First-principles data

crystal & symmetry & method & result & experiment \\
\hline
Na$_{3}$PO$_{4}$ & R3c & r2SCAN meta-GGA & formation energy -2.34 eV per atom & Na3PO4 (P-421c): formation enthalpy -1917.4 kJ/mol (298 K) \\
SnS (dopant: Na, doping density: 10^20/cm³, growth: 700 °C at anion share 0.8) & - & VASP (PBEsol) & log10 of the holes per cm³ 20.12; log10 of the solubility per cm³ 20.69; supersaturation -0.311 eV & - \\
CdTe doped with arsenic (10^17.5 cm⁻³) and chlorine (10^17 cm⁻³) at a growth temperature of 1000 °C and an anion share of 0.3 & - & VASP (PBEsol with hybrid band edges) & log10 of the holes per cm³ 17.14; acceptor level 0.0729 eV; log10 of the solubility per cm³ 19.14; supersaturation -0.582 eV & - \\
CeCuAs$_{2}$ & P4/nmm & HSE06 hybrid DFT & computed band gap 0.00 eV & - \\